compound; space group; system; method; remark; result
PdSe2; Pa-3; +0.8% biaxial strain in the (111) plane; DFT-PBE; -; "DOS within ~0.4 eV of EF 0.569 states/eV per atom; energy difference ΔE with respect to the unstrained lattice 0.719 meV per atom; mean biaxial stress (tension positive) 0.837 GPa"
monoclinic Ge2Bi2Te5; No. 8; +3% equibiaxial strain in (010), other strain components zero; optB88-vdW; -; calculated smallest valence-to-conduction band gap at the same k-point 0.380 eV
rhombohedral Sn3Si7; No. 160; -0.8% (0001) biaxial strain; DFT-PBEsol; without LO-TO splitting; highest Γ-point phonon frequency 472 cm⁻¹
Pt2In3Ga; P-4m2; -; revPBE; -; V/N 22.3 Å3/atom
monoclinic Al2InSc3N6; No. 5; -3% axial strain in the [001] direction; r2SCAN+rVV10; -; electron effective mass m* 0.48 m0
hexagonal hafnium mononitride (HfN); No. 194; -; WC; -; DOS within ~0.2 eV of EF 0.353 states/eV per atom
Ge9Si7; Cm; -; DFT-PBEsol; -; calculated smallest valence-to-conduction band gap at the same k-point 0.414 eV
tetragonal Nb2MgLi2O7; No. 139; -; SevenNet-l3i5+D3(BJ) (machine-learned potential); -; V/N 11.7 Å3/atom
monoclinic GeSi5; No. 12; -1% axial strain in the [001] direction; DFT-PBEsol; -; "first-shell Ge bond distance (max.) 2.442 Å; average Poisson strain 0.161 %"
VMoS4; -; two-dimensional structure; DFT-PBEsol; -; electron work function 5.97 eV
orthorhombic Ni3CoB2; No. 42; +1% axial strain in the [001] direction; PET-OMat-S (machine-learned potential); -; "energy difference ΔE with respect to the unstrained lattice 0.835 meV per atom; uniaxial stress (tension positive) 3.127 GPa"
tetragonal HgCdTe2; No. 123; [001] axis strained by +1.5%, remaining dimensions unchanged; DFT-r2SCAN; -; DOS within ~0.2 eV of EF 0.425 states/eV per atom